Computed values

We ran DFT (r2SCAN) on Al2Pt2La in P4/nmm and found that its magnetic moment is 0.00 μB/atom.
When AgGaAl2 in R-3m is calculated with RPA on RPBE's orbitals, for r2SCAN's lowest face, the surface energy by the RPA is 0.79 J/m².
When LiGeSbSe3 in P3m1 is calculated with r2SCAN+rVV10, without spin-orbit coupling, over all directions, the electron effective mass is 0.29 m_e.
We ran r2SCAN+rVV10 on SnZnY in P63/mmc and found that its bulk modulus is 73 GPa.
When ScCoSi in Pnma is calculated with r2SCAN, from the Fermi surface, the mean plasma frequency is 1.32 eV.
We ran DFT (r2SCAN) on Mg in Fm-3m and found that its magnetic moment is 0.00 μB/atom.
When Ni3(PO4)2·8H2O in C2/m is calculated with r2SCAN+U+rVV10, the largest atomic moment is 1.73 μB, the magnetisation is 0.00 T and the lead of parallel spins over the best other order is -2 meV per magnetic atom.
When the (100) surface of Mg3CdTe4 in P-4m2 is calculated with r2SCAN+rVV10, the surface energy is 0.45 J/m2.
When a (130)-oriented CuHf3N surface in Cmcm is calculated with DFT (r2SCAN), the work function is 3.89 eV.
We ran RPBE on the (111) surface of TaMoB2 in Amm2 (remark: on the TaB side of (111), O next to Ta, H to B and Ta) and found that its barrier to splitting adsorbed H2O in RPBE is 0.46 eV, its transition-state energy for splitting H2O in RPBE is -0.22 eV and its energy of H2O's fragments side by side in RPBE is -1.55 eV.
When ordered MgTe0.75S0.25 in I-42m is calculated with hybrid DFT (HSE06), the computed band gap is 3.07 eV.
We ran DFT (r2SCAN) on CdPd2 in Pnma and found that its magnetic moment is 0.00 μB/atom.
When Pd6Te in R-3m is calculated with r2SCAN+rVV10, the formation energy is -0.15 eV/atom.
When WCu2O4 in P-1 is calculated with derived from HSE06, and from the study of doping limits (r2SCAN, against HSE06's band edges), the span between the two doping limits is 1.22 eV.
We ran r2SCAN+U on Ru2BaO8 in C2/m and found that its shear modulus is 9 GPa and its Young's modulus is 26 GPa.
We ran DFT (r2SCAN) on InSc3S6 in R3 and found that its shear modulus is 35 GPa and its Young's modulus is 92 GPa.